When GdPd3 [#221] is calculated with r2SCAN meta-GGA, the N(E_F) is 0.27 per eV per atom.

When La2Rh3Pt [#166] is calculated with r2SCAN meta-GGA, the N(E_F) is 0.57 per eV per atom.

We ran r2SCAN meta-GGA on HfZrAl2 [#123] and found that its N(E_F) is 0.66 per eV per atom.

When SrPd2Bi3 [#12] is calculated with r²SCAN+rVV10, the N(E_F) is 0.42 per eV per atom.